The (100) surface of CaRhIrSn2 [P4/nmm] (8.8 Å film) was studied in DFT (PBEsol), where its surface formation energy equals 1.1 J m⁻².

Within N12, an atomically thin sheet of MoWS3Se is found to have a theoretical largest energy gap near the Fermi level of 1.744 eV and a theoretical energy gap between occupied and unoccupied states of 1.744 eV.